DFT results

r2SCAN predicts that Cl at the Σ11 (113)[1-10] symmetric tilt grain boundary in bcc Mo (interstitial, 3.04 solute atoms per nm²) (remark: the solute changed the boundary's structure) has a d<sub>min</sub>(Cl-Mo) of 2.33 Å, a Bader charge q<sub>B</sub> of the Cl impurity of -0.90 e and a dilation normal to the GB plane relative to the clean GB of 0.45 Å.